With r²SCAN with semicore states, we obtain for an O atom (bonded to 1 In, 1 Ga and 1 Zn at 1.83 to 2.04 Å) in amorphous InGaZnO4 of low density (4.75 g/cm³) (defect-free, quenched sample 2) (remark: such values missed their lab check; a learned potential made the glass) a ¹⁷O quadrupolar coupling constant C_Q of 5.30 MHz.